Compound & Symmetry & Case & Theory & Remark & Result \\
\hline
Mg$_4$TeSe$_3$ & R3m & Se interstitial (Se$_\text{i}$) & DFT-HSE06 & further charges may be stable & transition level above valence band (0/-2) 2.09 eV; transition level below conduction band (0/-2) 0.36 eV \\
(201) La$_2$Cu$_2$In surface & P4/mbm & terminated by Cu over La & DFT-r2SCAN & - & outer atoms move out from slab middle (Cu) -0.23 Å \\